Rb2La2PuO6 (#12) by r²SCAN+U -> average volume per atom 20.9 A^3/atom
Rb2TeBr2Cl4 (I4/m) by r²SCAN+rVV10 -> d_NN(Te–Cl) 2.55 angstrom, d_NN(Te–Br) 2.71 angstrom, d_NN(Rb–Cl) 3.44 angstrom
NaCu2(SO4)2(OH)·H2O (#8) by r2SCAN -> convex hull distance ΔE_hull 0.0 meV per atom, E_coh 4.12 eV per atom, density 3.50 g/cc; vs lab value: NaCu2(OH)(SO4)2(H2O) (natrochalcite, C2/m): density = 3.48 g/cm³
AgRhF5 (#15) by HSE06 -> calculated min. direct gap 0.98 eV
YV2Co2 (I4/mmm) by r2SCAN -> rigidity modulus 58.2 GPa, Young's modulus 154 GPa, Poisson's ratio (μ) 0.33, density 6.65 g/cc, hydrostatic bulk modulus 145 GPa, Ranganathan–Ostoja-Starzewski anisotropy index 0.17
AuGaTe4 (#12) by HSE06 -> calculated E_g (with SOC) 0.00 eV
Y2PdPtSb2 (#6) by r2SCAN -> mean Y Bader volume 15.6 Å3, mean Pd Bader volume 23.3 Å3, mean Pt Bader volume 26.8 Å3, mean Sb Bader volume 30.6 Å3
CsCu2TaSe4 (Ama2) by r²SCAN+rVV10 -> centre of gravity of the occupied Se 4p states with respect to the top of the valence band -2.87 eV
Hg3SeS2 (Cmc21) by r²SCAN+rVV10 -> interband imaginary permittivity ε″ at 3 eV 5.2, interband imaginary permittivity ε″ at 5 eV 4.8
MgMn2RuC (#123), 99Ru Mössbauer effect by r2SCAN -> δ_IS (Ru, rel. to Ru metal) -0.30 mm/s, Ru quadrupole interaction eQV_zz -0.91 mm/s, Ru-site V_zz -11.8 ×10²¹ V/m², η of the EFG at Ru 0.00
ordered Mg0.25Zn0.75S (#6) by r2SCAN -> mean net atomic charge of Mg from Bader analysis 1.67 e, mean net atomic charge of Zn from Bader analysis 0.97 e, mean net atomic charge of S from Bader analysis -1.15 e
La2GaSn2 (#12) by r2SCAN -> elastic constant C44 61.4 GPa, elastic constant C55 22.6 GPa, elastic constant C66 26.4 GPa, elastic constant C15 -13.8 GPa, elastic constant C25 4.9 GPa, elastic constant C35 -11.7 GPa